First-principles data

Task: estimate the r2SCAN+U+rVV10 result for monoclinic Tl2BaMnCl6 (P2_1/c, monoclinic).
Answer: hull distance 66 meV/atom, mass per unit volume 4.61 g/cm3 and formation energy per atom including spin-orbit coupling -1.756 eV/atom

Q: What does r2SCAN meta-GGA give for RbCl2F7 (P-1)?
A: The hull distance is 3 meV/atom, the atomization energy per atom is 2.14 eV/atom and the mass per unit volume is 2.88 g/cm3.